DFT results

orthorhombic intermetallic Ti5In3 in Cmmm / HSE06 / density of states within about 0.2 eV of the Fermi energy 0.748 states/eV per atom / isotropic shear modulus μ (Hill approximation) 52.34 GPa / polycrystalline Young's modulus (Hill) 135.6 GPa / ν_VRH 0.295 / polycrystalline longitudinal sound velocity 5.249 km s⁻¹ / speed of sound (shear waves, polycrystal) 2.829 km s⁻¹
tetragonal intermetallic W8Pt in I4/mmm / LDA / density of states within about 0.2 eV of the Fermi energy 0.808 states/eV per atom
tetragonal intermetallic CeAu2Sn2 in I4/mmm / LDA (remark: doubtful) / density of states within about 0.2 eV of the Fermi energy 2.812 states/eV per atom / maximum atom-resolved spin moment 0.851 Bohr magnetons
orthorhombic palladium nickel boride PdNi3B2 in Fmm2, -1% uniaxial strain along [100] / r2SCAN / density of states within about 0.2 eV of the Fermi energy 0.562 states/eV per atom / strain energy per atom 0.810 meV atom⁻¹ / uniaxial normal stress (compression negative) -2.511 GPa
face-centered cubic Rh, +2.4% uniaxial strain along [111], other dimensions held / TM / density of states within about 0.2 eV of the Fermi energy 1.381 states/eV per atom / average vF 5.781 10⁵ m/s / strain energy per atom 13.34 meV atom⁻¹ / uniaxial normal stress (compression negative) 12.57 GPa
tetragonal intermetallic V5Ru3 in P4/mmm, +2.25% biaxial strain in the (001) plane, other dimensions held / vdW-DF3-opt2 / density of states within about 0.2 eV of the Fermi energy 1.186 states/eV per atom
monoclinic intermetallic Ag5Pd3 in P2/m / PBEsol / density of states within about 0.2 eV of the Fermi energy 0.391 states/eV per atom / isotropic shear modulus μ (Hill approximation) 46.74 GPa / polycrystalline Young's modulus (Hill) 126.8 GPa / ν_VRH 0.356 / polycrystalline longitudinal sound velocity 4.304 km s⁻¹ / speed of sound (shear waves, polycrystal) 2.033 km s⁻¹
tetragonal intermetallic Ti4IrAu in P4/mmm / LAK (remark: doubtful: the average over energy may be far from the value at the Fermi level itself, and can even change the other way) / density of states within about 0.2 eV of the Fermi energy 0.410 states/eV per atom
hexagonal Na2Ga2GeSn in P-6m2 / PBEsol+SOC (remark: doubtful) / density of states within about 0.2 eV of the Fermi energy 0.333 states/eV per atom
TiPd2Ag4 in C2/m, -0.5% uniaxial strain along [010] / PBEsol / density of states within about 0.2 eV of the Fermi energy 0.478 states/eV per atom / strain energy per atom 0.054 meV atom⁻¹ / uniaxial normal stress (compression negative) -0.205 GPa
orthorhombic GeSiC in Ima2, at 4.5 GPa / GFN1-xTB (tight binding) / density of states within about 0.2 eV of the Fermi energy 0.375 states/eV per atom
tetragonal indium bismuth sulfide In2BiS in P4/mmm / r2SCAN / density of states within about 0.2 eV of the Fermi energy 0.337 states/eV per atom / average vF 9.528 10⁵ m/s
Ir7In in Fm-3m / rSCAN (remark: doubtful) / density of states within about 0.2 eV of the Fermi energy 0.707 states/eV per atom
tetragonal intermetallic Fe3Ni2 in P4/mmm / HSE06 / density of states within about 0.2 eV of the Fermi energy 0.444 states/eV per atom / spin polarization around the Fermi energy -58.26 % / maximum atom-resolved spin moment 3.208 Bohr magnetons [experiment: Fe0.6Ni0.4 (alloy, Fm-3m): ordered moment = 2.44 μB (polycrystal, for Fe, 298 K, disordered, neutron scattering)]
VSnS2Se2 in Pm / LDA / density of states within about 0.2 eV of the Fermi energy 0.500 states/eV per atom / spin polarization around the Fermi energy 23.39 % / maximum atom-resolved spin moment 0.540 Bohr magnetons
NiCo2Pd in P3m1 / rMS-RPBEl / density of states within about 0.2 eV of the Fermi energy 0.794 states/eV per atom / average vF 3.835 10⁵ m/s / spin polarization around the Fermi energy -58.04 % / maximum atom-resolved spin moment 1.872 Bohr magnetons